PBEsol gives Cu2GeSSe2 [Cmc2_1] an E_onset (α = 10 μm⁻¹) of 0.943 eV, a R(589 nm) of 35.90 %, a real part of the complex refractive index at 589 nm of 3.276, a k (589 nm) of 1.469, a real part of the complex refractive index at 193 nm of 2.210 and a k (193 nm) of 1.764.
QSGW gives PbSe2 [Pnnm] an E_onset (α = 10 μm⁻¹) of 1.585 eV, a R(589 nm) of 28.86 %, a real part of the complex refractive index at 589 nm of 3.033, a k (589 nm) of 0.889, a real part of the complex refractive index at 193 nm of 1.628 and a k (193 nm) of 2.080.
PBEsol predicts that Rb2Sn2AsBi [P3m1] has an E_onset (α = 10 μm⁻¹) of 1.182 eV, a R(589 nm) of 41.54 %, a real part of the complex refractive index at 589 nm of 3.736, a k (589 nm) of 1.771, a real part of the complex refractive index at 193 nm of 0.844 and a k (193 nm) of 1.647.
mBJ gives K6OSe2 [P-3m1] an E_onset (α = 10 μm⁻¹) of 5.128 eV, a R(589 nm) of 7.593 %, a real part of the complex refractive index at 589 nm of 1.761, a k (589 nm) of 0.000, a real part of the complex refractive index at 193 nm of 2.487 and a k (193 nm) of 1.426.
HSE06+D3(BJ) predicts that GeSeS [P-4m2] (superlattice with 2/2 periodicity) has an E_onset (α = 10 μm⁻¹) of 3.656 eV, a R(589 nm) of 19.90 %, a real part of the complex refractive index at 589 nm of 2.607, a k (589 nm) of 0.095, a real part of the complex refractive index at 193 nm of 2.471 and a k (193 nm) of 2.091.
MS-PBEl predicts that CeZrS4 [P4/mmm] (superlattice with 1/1 periodicity) has an E_onset (α = 10 μm⁻¹) of 1.350 eV, a R(589 nm) of 40.90 %, a real part of the complex refractive index at 589 nm of 3.259, a k (589 nm) of 1.980, a real part of the complex refractive index at 193 nm of 2.026 and a k (193 nm) of 1.500.
HSE06 gives BaHgO2 [R-3m] an E_onset (α = 10 μm⁻¹) of 4.363 eV, a R(589 nm) of 9.986 %, a real part of the complex refractive index at 589 nm of 1.924, a k (589 nm) of 0.000, a real part of the complex refractive index at 193 nm of 1.953 and a k (193 nm) of 0.887.
TASK predicts that Ga2S2Te [I41md] has an E_onset (α = 10 μm⁻¹) of 3.632 eV, a R(589 nm) of 17.27 %, a real part of the complex refractive index at 589 nm of 2.422, a k (589 nm) of 0.000, a real part of the complex refractive index at 193 nm of 2.210 and a k (193 nm) of 1.447.
r²SCAN-L gives yttrium disulfide [Immm] an E_onset (α = 10 μm⁻¹) of 3.255 eV, a R(589 nm) of 23.50 %, a real part of the complex refractive index at 589 nm of 2.880, a k (589 nm) of 0.050, a real part of the complex refractive index at 193 nm of 2.103 and a k (193 nm) of 1.792.
GAM predicts that scandium nitride [P4_2/mnm] has an E_onset (α = 10 μm⁻¹) of 3.097 eV, a R(589 nm) of 22.87 %, a real part of the complex refractive index at 589 nm of 2.833, a k (589 nm) of 0.000, a real part of the complex refractive index at 193 nm of 2.099 and a k (193 nm) of 2.215. Measurements on ScN (Fm-3m) find a refractive index of 2.46.
PBEsol gives tetragonal perovskite barium titanate (remark: doubtful: two programs disagree under PBEsol) an E_onset (α = 10 μm⁻¹) of 2.889 eV.
r²SCAN gives SrPbH2O2ClBr [P3m1] (superlattice with 2/2 periodicity) an E_onset (α = 10 μm⁻¹) of 4.354 eV, a R(589 nm) of 10.92 %, a real part of the complex refractive index at 589 nm of 1.987, a k (589 nm) of 0.000, a real part of the complex refractive index at 193 nm of 2.009 and a k (193 nm) of 0.868.
r²SCAN+rVV10 predicts that LaYZn2As2O2 [P4mm] (superlattice with 1/1 periodicity) has an E_onset (α = 10 μm⁻¹) of 2.667 eV, a R(589 nm) of 31.26 %, a real part of the complex refractive index at 589 nm of 3.536, a k (589 nm) of 0.043, a real part of the complex refractive index at 193 nm of 1.437 and a k (193 nm) of 1.899.
r²SCAN predicts that chalcopyrite CuBS2 has an E_onset (α = 10 μm⁻¹) of 3.231 eV, a R(589 nm) of 25.71 %, a real part of the complex refractive index at 589 nm of 3.057, a k (589 nm) of 0.000, a real part of the complex refractive index at 193 nm of 2.336 and a k (193 nm) of 1.017.
r²SCAN predicts that ordered Zr0.5Hf0.5O2 [I4_1/a] (remark: doubtful: a label or description may not fit the structure that was computed) has an E_onset (α = 10 μm⁻¹) of 5.138 eV, a R(589 nm) of 14.82 %, a real part of the complex refractive index at 589 nm of 2.252, a k (589 nm) of 0.000, a real part of the complex refractive index at 193 nm of 3.030 and a k (193 nm) of 0.762.
PBEsol predicts that TiGeO4 [P-42_1m] (superlattice with 2/2 periodicity) has an E_onset (α = 10 μm⁻¹) of 2.963 eV, a R(589 nm) of 21.06 %, a k (589 nm) of 0.014 and a real part of the complex refractive index at 193 nm of 2.520.
PBEsol gives K2TaNbO6 [R3m] (1 + 1 superlattice) an E_onset (α = 10 μm⁻¹) of 2.865 eV, a real part of the complex refractive index at 589 nm of 2.663 and a k (589 nm) of 0.001. As measured, KTa0.5Nb0.5O3 (alloy) has a refractive index of 2.275 (film, at 488 nm).
DD-RSH-CAM gives ordered Sn0.5Ge0.5O2 [Cmmm] an E_onset (α = 10 μm⁻¹) of 6.147 eV, a R(589 nm) of 8.730 %, a real part of the complex refractive index at 589 nm of 1.839, a k (589 nm) of 0.000, a real part of the complex refractive index at 193 nm of 2.088 and a k (193 nm) of 0.183.
r²SCAN predicts that ZrCuSiAs-type LaZnAsO has an E_onset (α = 10 μm⁻¹) of 2.640 eV, a R(589 nm) of 31.69 %, a real part of the complex refractive index at 589 nm of 3.576, a k (589 nm) of 0.032, a real part of the complex refractive index at 193 nm of 1.591 and a k (193 nm) of 1.985.
PBEsol predicts that LuKF4 [P4/mmm] has an E_onset (α = 10 μm⁻¹) of 7.777 eV, a R(589 nm) of 4.950 %, a real part of the complex refractive index at 589 nm of 1.572, a k (589 nm) of 0.000, a real part of the complex refractive index at 193 nm of 1.782 and a k (193 nm) of 0.016.
PBEsol gives ZnCdC2N4 [R-3m] (superlattice with 2/2 periodicity) an E_onset (α = 10 μm⁻¹) of 3.890 eV, a R(589 nm) of 16.92 %, a real part of the complex refractive index at 589 nm of 2.397, a k (589 nm) of 0.000, a real part of the complex refractive index at 193 nm of 2.048 and a k (193 nm) of 1.282.
vdW-DF2 gives Mg3ZnSe2S2 [Pm] (2 + 2 superlattice) an E_onset (α = 10 μm⁻¹) of 3.201 eV, a R(589 nm) of 19.72 %, a real part of the complex refractive index at 589 nm of 2.596, a k (589 nm) of 0.054, a real part of the complex refractive index at 193 nm of 2.010 and a k (193 nm) of 1.461.
PBEsol+D3(BJ) gives chalcopyrite copper gallium sulfide an E_onset (α = 10 μm⁻¹) of 2.095 eV, a R(589 nm) of 32.39 %, a real part of the complex refractive index at 589 nm of 3.571, a k (589 nm) of 0.482, a real part of the complex refractive index at 193 nm of 2.492 and a k (193 nm) of 2.140. Experiment gives it a refractive index of 2.67 (chalcopyrite).
r²SCAN predicts that Al2Te3 [I41md] has an E_onset (α = 10 μm⁻¹) of 3.191 eV, a R(589 nm) of 22.36 %, a real part of the complex refractive index at 589 nm of 2.794, a k (589 nm) of 0.000, a real part of the complex refractive index at 193 nm of 1.629 and a k (193 nm) of 2.263.